DFT results

Compound	Symmetry	Case	Theory	Result
VWS3Se	P3m1, #156	at 2 GPa	MS-PBEl	net magnetic moment μ 0.15 μ_B/atom
Sn3TaTeSe7	Pm	-	HSE06+D3(BJ)	cell volume per atom 24.9 Å3/atom
C18H16Cl2N4Pd	P-1, #2	at 1 GPa	PBEsol+DMFT	maximum PM-phase persistent d-shell moment 0.030 Bohr magnetons; largest instantaneous d-shell magnetic moment 0.823 Bohr magnetons
Ir2NiCu2Al5	Cm, #8	-3% biaxial strain in the (010) plane	DFT-PBEsol	cell volume per atom 13.5 Å3/atom